K2WCl6 (Fm-3m): theory against experiment

### Lattice constant a
| source | value | notes |
|---|---|---|
| LDA | 9.41 Å | calculated |
| r²SCAN | 9.773 Å | calculated |
| PBEsol | 9.677 Å | calculated |
| PBE | 9.99 Å | calculated |
| experiment | 9.88 Å | K2PtCl6 type |

### Formation energy
| source | value | notes |
|---|---|---|
| r²SCAN | -1.528 eV/atom | calculated |
| SevenNet-l3i5 (machine-learned potential) | -1.406 eV/atom | calculated |
| PBE | -1.36 eV/atom | calculated |
| PET-MAD-S 1.6 (machine-learned potential) | -1.566 eV/atom | calculated |
| PBEsol | -1.38 eV/atom | calculated |
| PET-OMAD-S (machine-learned potential) | -1.361 eV/atom | calculated |
| PW91 | -1.388 eV/atom | calculated |
| LDA | -1.542 eV/atom | calculated |
| PET-OMat-S (machine-learned potential) | -1.544 eV/atom | calculated |
| experiment | -1380 kJ/mol, or -1.589 eV/atom | formation enthalpy, single crystal, 298 K |
| experiment | -1359 kJ/mol, or -1.565 eV/atom | formation enthalpy, 298 K, combustion calorimetry |